Formula; Space group; Case; Theory; Remark; Result
Ti₃CrN₄; #47; neutral chromium vacancy, 32-atom host supercell; PBEsol; doubtful; M_tot per cell 4.406 μ_B
Hg2NiTeO6; R-3; neutral O vacancy, 40-atom cell; r2SCAN+rVV10; not the ground state; "M_tot per cell 8 μ_B; largest single-site spin moment (m_max) 1.704 μ_B"
Rb2MgMnF6; P4/mmm; neutral Rb vacancy, 30-atom cell; r2SCAN; not the ground state; "M_tot per cell 14 μ_B; largest single-site spin moment (m_max) 4.256 μ_B"
CaRu2O6; P-31m; neutral Ca-on-Ru antisite, 27-atom cell; r2SCAN+D3(BJ)-ATM; -; "M_tot per cell 0.000 μ_B; largest single-site spin moment (m_max) 1.581 μ_B"
Ti₂CN; #156; vanadium substitutional on titanium (site 6 of 6), 1-in-24 replacement; r2SCAN; doubtful; M_tot per cell 1.821 μ_B
HgZn₂S₂Se; #160; arsenic substitutional on sulfur (next to 4 Zn), 1-in-8 replacement; TASK; doubtful: the moment doesn't fit the electron count, so bands are partly filled on this k-mesh; "M_tot per cell 0.555 μ_B; largest single-site spin moment (m_max) 0.056 μ_B"
Co₂Ni₂InSb; #187; neutral indium vacancy, 36-atom host supercell; PBEsol; "not the ground state; doubtful"; M_tot per cell 15.04 μ_B
SiSTe; #2; antimony substitutional on silicon, 1-in-12 replacement; HSE06+D3(BJ); doubtful; M_tot per cell 1 μ_B
Cs2PdHgBr6; I4/mmm; neutral Hg-on-Cs antisite, 40-atom cell; PBEsol; -; "M_tot per cell 1 μ_B; largest single-site spin moment (m_max) 0.426 μ_B"
ordered Mg₀.₁₂₅Cd₀.₁₂₅Zn₀.₇₅O; #156; neutral zinc vacancy (site 1 of 2), 32-atom host supercell; r2SCAN+rVV10; -; "M_tot per cell 1.942 μ_B; largest single-site spin moment (m_max) 0.400 μ_B"
Pd₂GeO₆; -; fluorine substitutional on oxygen (next to 2 Ge and 1 Pd) in a sheet, 1-in-30 replacement; r2SCAN; -; "M_tot per cell 1 μ_B; largest single-site spin moment (m_max) 0.540 μ_B"
GeSi₅C₅Sn; #143; boron substitutional on carbon (site 2 of 3), 1-in-30 replacement; r2SCAN; doubtful: the moment doesn't fit the electron count, so bands are partly filled on this k-mesh; "M_tot per cell 0.556 μ_B; largest single-site spin moment (m_max) 0.084 μ_B"
pyrochlore-type lanthanum zirconate; -; manganese substitutional on zirconium, 1-in-8 replacement; r2SCAN+rVV10; -; "M_tot per cell 3 μ_B; largest single-site spin moment (m_max) 2.735 μ_B"
Sr2YTaO6; P21/c; Hf substituting for Ta, 1 in 4; r2SCAN; -; "M_tot per cell 1 μ_B; largest single-site spin moment (m_max) 0.133 μ_B"
RbSO₂H; #12; nitrogen substitutional on oxygen (site 2 of 3), 1-in-16 replacement; PBEsol; -; "M_tot per cell 1 μ_B; largest single-site spin moment (m_max) 0.390 μ_B"
β-W-type Nb₃In; -; chromium substitutional on niobium, 1-in-24 replacement; HSE03; doubtful; M_tot per cell 4.653 μ_B
HfGeO4; I41/a; Br substituting for O, 1 in 16; PBEsol; -; "M_tot per cell 1 μ_B; largest single-site spin moment (m_max) 0.187 μ_B"
Ga₆AlBAs₈; #6; neutral hydrogen interstitial defect, 32-atom host supercell; LDA; doubtful; "M_tot per cell 0.124 μ_B; largest single-site spin moment (m_max) 0.033 μ_B"
ordered WS₀.₅Se₀.₅Te; #156; neutral tungsten vacancy (next to 3 S and 3 Se), 24-atom host supercell; HLE16; doubtful; "M_tot per cell 0.458 μ_B; largest single-site spin moment (m_max) 0.136 μ_B"
ordered Al₀.₅Ga₀.₅N; #156; neutral aluminum vacancy (site 1 of 2), 32-atom host supercell; LDA; doubtful: the moment doesn't fit the electron count, so bands are partly filled on this k-mesh; "M_tot per cell 1.869 μ_B; largest single-site spin moment (m_max) 0.227 μ_B"
GaAl₆P₄As₃; #160; neutral hydrogen interstitial defect, 42-atom host supercell; r2SCAN; doubtful; "M_tot per cell 0.125 μ_B; largest single-site spin moment (m_max) 0.012 μ_B"
CaFeTaO₅; #15; neutral antisite iron on the calcium sublattice, 32-atom host supercell; LDA; -; "M_tot per cell 4 μ_B; largest single-site spin moment (m_max) 3.711 μ_B"
moissanite-6H (silicon carbide); -; tellurium substitutional on silicon (site 1 of 3), 1-in-24 replacement; DD-RSH-CAM; doubtful; M_tot per cell 0.000 μ_B
SrLaAgSeTe₂; #63; arsenic substitutional on selenium, 1-in-6 replacement; r2SCAN; doubtful; "M_tot per cell 0.450 μ_B; largest single-site spin moment (m_max) 0.111 μ_B"